monoclinic ZrO2 [P21/c, #14], defect pair of a Nb substitutional on Zr and an Y substitutional on Zr (Nb_Zr–Y_Zr), ground-state configuration in each charge state
functional: DD-r2SCAN
remark: the supercell may bias an open shell's anisotropy; not checked against measurements
lowest of the three principal elastic dipole components, charge +1, Fermi level pinned to the VBM (positive = lattice dilation): 1.1 eV
intermediate principal value of the elastic dipole tensor (positive = expansive) for charge state +1, Fermi level at the VBM: 3.4 eV
largest eigenvalue of the defect force-dipole tensor at charge +1, with the Fermi level at the valence band edge (positive when the defect expands the lattice): 5.0 eV

α-cristobalite SiO2(101) surface with 4.9 single silanol groups per nm², band of the wag of NH2 bonded to Hf (one mode per cell) at the reacting site after the step O-HfBr3* + NH3 → O-HfBr2(NH2)* + HBr (earlier: HfBr4 binds at O-H and loses Br as HBr), 1.6 nm² surface cell
functional: DFT-PBEsol
remark: not checked against measurements; another conformer than in r2SCAN+rVV10; the product may have lower forms; less sure, as it couples to atoms that were held; rough, from few k-points
IR band intensity per simulation cell (sum over both field directions parallel to the surface): 170 km/mol

(111) face of TiN with NH filling all positions of the missing next nitrogen layer, surface N atom (bonded to 3 Ti, and to Ta of the adsorbate; 0.2 Å above the adsorbate-free surface's top heavy atom) beside the adsorbed product of the step N-H* + Ta(NMe2)5 → N-Ta(NMe2)4* + HNMe2, at a coverage of 1.08/nm²
functional: r2SCAN on r2SCAN+rVV10 geometries
remark: an idealized termination; the product may have lower forms
initial-state Bader charge of N (no core hole): -1.59 e
Bader charge on N in the core-hole state, including the charge of the hole: -1.35 e

monoclinic HfO2 [P21/c, #14], defect pair of a C substitutional on O and a Ca substitutional on Hf (C_O–Ca_Hf), charge 0, spin 1, on the O site with 3 Hf at a mean 2.08 Å, about C1 symmetry, nucleus: Hf with 6 O at 2.10 to 2.17 Å and 1 C at 2.34 Å, 2.34 Å from the atom with the most spin
functional: DFT-HSE06
remark: the isotropic part lacks core polarization
¹⁷⁷Hf isotropic hyperfine parameter a_iso: 54.6 MHz
dipolar ¹⁷⁷Hf hyperfine coupling constant T (A∥ = a_iso + 2T): 5.25 MHz

Cu at the Rh(111)/TaN(0001) coincidence interface with N-terminated WC-type TaN, A = 1.00 nm² per solute, coincidence lattice of 16:13 surface meshes, azimuthal rotation 13.9°, TaN strained by 1.5% and 1.5%
functional: DFT-r2SCAN
remark: not checked against measurements; an idealized interface, with no sites tried inside the TaN; the host has moments that may be an artifact; the fracture surfaces are metastable
E_seg^FS, solute from a bulk substitutional site in Rh to the Rh fracture surface (negative = binding): -0.38 eV

oxygen vacancy close to the interface between amorphous SiO2 and (-201) β-Ga2O3, 2.9 Å into the β-Ga2O3 from interface 1, total charge 0, reaction: the O vacancy + H2 → 2 H on its cations
functional: r2SCAN+rVV10 + transition-state theory with a kT/h prefactor
remark: one path at one site in one model; not checked against measurements
log₁₀ of the forward reaction rate (s⁻¹) including zero-point energy at 125 °C: 8.6
log₁₀ of the forward reaction rate (s⁻¹) including zero-point energy at 400 °C: 10.6
log10 of the ZPE-corrected reverse rate constant in s⁻¹ at 125 °C: -4.3
log10 of the ZPE-corrected reverse rate constant in s⁻¹ at 400 °C: 3.0

gaseous IrO2(OH), name: hydroxodioxoiridium
functional: G0W0@ωB97X-D3(BJ)//ωB97X-D3(BJ)
remark: not checked against measurements
vertical ionization energy from occupied level 7 (counted from the HOMO, degenerate levels as one): 15.8 eV
vertical ionization energy from occupied level 8 (counted from the HOMO, degenerate levels as one): 16.8 eV
vertical ionization energy from occupied level 9 (counted from the HOMO, degenerate levels as one): 18.2 eV
vertical ionization energy from occupied level 10 (counted from the HOMO, degenerate levels as one): 29.6 eV
vertical ionization energy from occupied level 11 (counted from the HOMO, degenerate levels as one): 31.4 eV

a-GaZnO (Ga:Zn = 2:1), O atom (bonded to 3 Ga at 1.86 to 2.04 Å), defect-free quenched configuration #7
functional: r2SCAN with semicore states
remark: such values missed their lab check; a learned potential made the glass
C_Q(¹⁷O): 5.90 MHz

HfC [Fm-3m, #225], Co diffusing interstitially
functional: HSE06 on r2SCAN geometries
remark: not checked against measurements; a hybrid on so coarse a k-mesh is unreliable in a metal
activation energy for migration in three dimensions: 1.25 eV

SiH3SiH2 on Si-terminated IrSi(011) (cell axes b < a < c) pre-covered with 7.6 Si/nm², supercell area of 1.57 nm²
functional: r2SCAN+rVV10//rev-vdW-DF2
remark: the same calculation in rev-vdW-DF2 missed its lab check on clean surfaces; an adsorbate has partly split
adsorption energy penalty vs. the clean surface (positive = weaker binding): 1.40 eV

second TS of Si-N bond scission by the HF2⁻ ion in aqueous solution (Si(NHSiH3)2(NH2)-NHSiH3 cluster model of silicon nitride), 3 further explicit waters, etchant at 1 mol/L, associative path; at this point: 2 H transfers
functional: ωB97M-V/SMD//B3LYP-D4
WBI of the Si–N bond to the leaving group: 0.79
leaving-nitrogen IAO charge: -1.17 e

B1 ZrN, Pd substitutional on Zr (Pd_Zr)
functional: DFT-PBEsol
remark: a doubtful electronic state; it may have changed its form; not checked against measurements
ΔE_f at -2% biaxial strain in the (001) plane, lowest-energy defect orientation: -16 meV

near-interface C_Si defect in SiO2/4H-SiC(11-20), 2.0 Å from interface 2 in a-SiO2, coordinated by 1 C and 3 O
functional: DFT-r2SCAN
remark: one site in one model; one charge is only metastable; includes a wider rearrangement of the stack; not converged with the cell's size; its depth differs with its charge; the same calculation in HSE06 missed its lab check
(0/-1) charge transition level above the VBM of 4H-SiC: 2.68 eV
(-1/-2) charge transition level above the VBM of 4H-SiC: 2.64 eV

aqueous cleavage of the Si-O bond of Si(C(CH3)3)(CH3)2-OSiH3 (a cluster model of a silylated oxide or low-k film) by HF2⁻, 3 more waters included explicitly, 1 mol dm⁻³ etchant, proceeds directly with no adduct
functional: LC-ωPBE-D3(BJ)/SMD//B3LYP-D4
remark: this method missed its lab check
reactant-complex free energy at 25 °C, referenced to the free reactants: 28.5 kJ/mol
free-energy barrier from the separated reactants for Si–F bond formation and Si–O bond cleavage with hydrogen transfer at 25 °C: 107.8 kJ/mol
Gibbs free energy of the product complex relative to the separated reactants at 25 °C: 36.0 kJ/mol

reaction ScCp3* → ScCp2* + (Cp)* on Al/Sc-terminated Al3Sc(111) precovered with 6.9 H per nm², supercell area of 2.03 nm²
functional: r2SCAN+rVV10//rev-vdW-DF2
remark: the same calculation in rev-vdW-DF2 missed its lab check on clean surfaces' barriers; the surface itself rearranges; the search may have missed a lower arrangement of the layer; only an estimate, as no saddle converged
transition-state energy relative to the adsorbed reactant: 0.28 eV

zinc blende GaAs [F-43m, #216], defect pair of a Si substitutional on Ga and a Ga vacancy (Si_Ga–V_Ga), q = 0, point group Cs
functional: HSE06 at r2SCAN's lattice
remark: the ground state's spin is unsure
average Si–As bond length (4 bonds of the defect Si, 64-site supercell, single k-point): 2.397 Å

bare anatase TiO2(101), C atom (bonded to 3 H and C) of intact adsorbed acetic acid, coverage 0.86 per nm²
functional: r2SCAN ΔSCF on r2SCAN+rVV10 geometries
remark: not checked against measurements
C 1s BE shift (reference: C attached to C and 3 H in AcOH vapor): -0.42 eV
initial-state C 1s CLS vs. C with 3 H and one C as nearest neighbors in AcOH vapor: 0.76 eV
C 1s BE shift due to final-state effects (ref. C bound to 3 H and C in AcOH vapour): -1.18 eV

Ta4N5 [I4/m, #87], Pt substitutional on N (Pt_N), lowest-energy inequivalent site
functional: DFT-r2SCAN
remark: not checked against measurements
solution energy of Pt relative to bulk Pt and N2: 3.91 eV

SiC [P63mc, #186], interstitial O atom at an edge-type threading dislocation (a-type), 4H polytype, b = 1/3⟨11-20⟩, line direction [0001], slip plane (1-100), lowest-energy core found, defect spacing 10.1 Å along the line
functional: DFT-r2SCAN
remark: not checked against measurements
(+2/+1) transition level above the bulk valence band maximum for the defect at the dislocation core: 0.77 eV
(+1/0) transition level above the bulk valence band maximum for the defect at the dislocation core: 1.29 eV
(0/-2) transition level above the bulk valence band maximum for the defect in bulk material: 2.01 eV

reaction NH* + O* → OH* + N* on Sc/Si-terminated ScSi(010) (axes c < a < b)
functional: r2SCAN+rVV10//rev-vdW-DF2
remark: not checked against measurements
reaction energy at infinite separation of the adsorbed species: 0.09 eV

beta-Si3N4 [P63/m], C on Si's site
functional: r2SCAN with HSE06 band edges + a polaron self-interaction correction
remark: the host's gap may be too narrow
trap level E_t − E_v (0/+): 0.80 eV

gaseous AlCl2(dmae), name: dichloro(2-dimethylaminoethoxo)aluminium
functional: G0W0@ωB97X-D3(BJ)//ωB97X-D3(BJ)
remark: not checked against measurements
vertical ionization energy from occupied level 8 (counted from the HOMO, degenerate levels as one): 13.7 eV
vertical ionization energy from occupied level 9 (counted from the HOMO, degenerate levels as one): 13.8 eV
vertical ionization energy from occupied level 10 (counted from the HOMO, degenerate levels as one): 14.0 eV
vertical ionization energy from occupied level 11 (counted from the HOMO, degenerate levels as one): 14.5 eV
vertical ionization energy from occupied level 12 (counted from the HOMO, degenerate levels as one): 15.2 eV
vertical ionization energy from occupied level 13 (counted from the HOMO, degenerate levels as one): 15.4 eV

RuAl [Pm-3m], V migration by the vacancy mechanism, on Al's site, paired with a vacancy of Al
functional: DFT-r2SCAN
remark: in the lowest pair an atom of Ru has filled the Al vacancy and left its own site empty
QTAIM charge of V in the ground-state configuration: 1.22 e
μ(V) in the lowest-energy state: 0.01 μB
ΔV_rel (ground state): -0.7 Å3
minimum V-Ru distance in the ground state: 2.52 Å
minimum V-Al distance in the ground state: 2.93 Å

reaction SiH3Cl* → SiH3* + Cl* on Si-terminated NbSi2(10-12) precovered with 7.8 CH3 per nm², supercell area of 1.53 nm²
functional: optB88-vdW//rev-vdW-DF2
remark: the same calculation in rev-vdW-DF2 missed its lab check on clean surfaces' barriers; the barrier may be too high, as the path starts above the reactants' lowest state; the surface itself rearranges; the layer rearranges into a higher form than its reference, and a lower one may exist; may include a further rebuilding of the surface; the barrier may be too low, as DFT didn't follow the whole path
E_TS relative to the gas-phase reactant: 0.62 eV
transition-state energy relative to that on the clean surface, both referenced to the gas phase: 1.19 eV

substitutional Sc on the Ni site 0.7 Å below the Ni-terminated δ-Ni2Si(100) surface, b < a < c setting, Sc relaxes off-site
functional: r2SCAN+rVV10 on rescaled rev-vdW-DF2 geometries
remark: the same calculation in rev-vdW-DF2 missed its lab check on pure metals; the clean slab may be magnetic; run without spin, though it may be magnetic
incorporation energy of Sc in place of Ni with respect to crystalline Sc and ferromagnetic crystalline Ni: -0.30 eV

aqueous oxidation of the Si-P bond of SiH2(OH)-PH2 (a cluster model of phosphorus-doped silicon) by H2O2 with HF, extra explicit H2O: 3, etchant: 1 M and preassociated, oxidation: multistep
functional: PBE0-D3(BJ)/SMD//B3LYP-D4
remark: this method missed its lab check
Gibbs free energy barrier at 25 °C (largest rise from the reactants or any preceding minimum): 80.5 kJ/mol
lg(k/s⁻¹) per bond from Eyring theory at 25 °C and c(preassociated etchant) = 1 mol/L: -1.3

clean 2×1-reconstructed Si(001) surface, band of the Ge-H stretch of GeH3 bonded to Si (the higher in wavenumber of 2 such; one mode per cell) at the reacting site after the step GeH4(g) → GeH3* + H* (at the two atoms of one dimer (bare Si and bare Sn)), 2.4 nm² surface cell
functional: r2SCAN+rVV10
remark: not checked against measurements; the product may have lower forms
IR intensity per cell with the field normal to the surface: 32 km/mol

third intermediate in the aqueous cleavage of the Si-N bond of Si(NHSiH3)(OH)2-NHSiH3 (a cluster model of silicon nitride) by acid hydrolysis with H3O⁺, 3 further explicit waters, etchant at 1 mol/L, associative path; at this point: adduct
functional: ωB97M-V/SMD//B3LYP-D4
WBI of the Si–N bond to the leaving group: 0.69
leaving-nitrogen IAO charge: -1.15 e

a-InZnO (In:Zn = 1:3), O atom (bonded to 2 In and 2 Zn; 3.88 Å from the defect) at an O vacancy (charge +2; the missing O was bonded to 1 In and 3 Zn; nearest metals Zn at 2.1 Å, Zn at 2.1 Å, In at 2.5 Å, Zn at 2.8 Å and In at 3.3 Å)
functional: HSE06 on r2SCAN geometries
remark: such values missed their lab check; a learned potential made the glass
C_Q(¹⁷O): 0.77 MHz

HfZrO4 [Pc], Cr on Hf's site, polar orthorhombic phase, Hf and Zr in alternate (001) planes, charge -1, spin 3/2, about C1 symmetry, nucleus: Zr with 7 O at 2.04 to 2.27 Å, 3.36 Å from the atom with the most spin
functional: DD-PBE0 on HSE06 geometries
remark: hardly checked against measurements for such a metal; the isotropic part lacks core polarization
Zr-91 spin-dipolar hyperfine constant A_dip (A∥ = A_iso + 2A_dip): -0.29 MHz

fluorinated α-phase Al2O3(0001) with 15.3 F per square nanometre, top Al atom (originally bonded to 3 O and 3 F) carrying 3 CF3COO (the surface has 3 F fewer), 1.37 nm² supercell
functional: r2SCAN+rVV10
atoms-in-molecules (AIM) Bader charge of Al: 2.64 e
Σq_Bader over the ligands: -2.62 e
Al atom outward displacement: 1.65 Å
shortest bond distance from the Al atom to the surface: 1.78 Å
number of bonds still linking the Al atom to the surface: 3

(CH3)2NNH2* dissociating to N(CH3)2* + NH2* on Ir(111) carrying 1.9 preadsorbed (EtCp) per square nanometre, supercell area of 1.61 nm²
functional: harmonic transition-state theory on optB88-vdW//rev-vdW-DF2
remark: the same calculation in rev-vdW-DF2 missed its lab check on clean surfaces' barriers; may be too fast, as any rise to the separated fragments isn't counted
log10 k_fwd (s⁻¹) at 200 °C: 10.5
log10 k_fwd (s⁻¹) at 300 °C: 10.8
log10 k_fwd (s⁻¹) at 400 °C: 11.0